crystal; system; theory; remark; result
amorphous SiO2 surface with an OH density of 4.1 nm⁻²; reaction OH* + HexSH → C6H13S* + H2O (HexSH = hexanethiol), 1.45 nm² cell, gas at 10 Pa; transition-state theory on optB88-vdW//r²SCAN+rVV10; "r2SCAN+rVV10 missed its lab check on sticking probabilities; one patch of a glass that a learned potential made; the slab has a lower form"; "log10 of the net rate per site in s⁻¹, ignoring competing reactions (150 °C) -6.2; log10 of the net rate per site in s⁻¹, ignoring competing reactions (250 °C) -4.8; log10 of the net rate per site in s⁻¹, ignoring competing reactions (350 °C) -4.3; log10 of the net rate per site in s⁻¹, ignoring competing reactions (450 °C) -3.9"
pristine TiN(100); "reaction WF6 → WF5* + F* at a full inhibitor layer of aniline (bound by aniline → C6H6N* + ½ H2; 4.5 per nm²), 1.78 nm² cell, gas at 10 Pa"; transition-state theory on r²SCAN+rVV10; "not checked against measurements; from a constrained structure, not a true saddle; other bonds change too; the top may be a constrained point on the way into the layer; with estimated vibrations"; "log10 of the net rate per site in s⁻¹, ignoring competing reactions (250 °C) -7.9; log10 of the net rate per site in s⁻¹, ignoring competing reactions (400 °C) -6.1; log10 of the net rate per site in s⁻¹, ignoring competing reactions (550 °C) -4.8"